formula, space group, system, method, remark, result
tetragonal lutetium scandium tantalum oxide LuScTa₂O₈, I4̄m2, -, HSE06 hybrid DFT, -, formation energy -3.2 eV per atom
rhombohedral SrNiAuCd intermetallic, R3m, "ε_biax = +4.5% in the (112̄0) plane, all other strains zero", SevenNet-l3i5 (machine-learned potential), without LO-TO splitting, highest zone-center phonon 158 cm⁻¹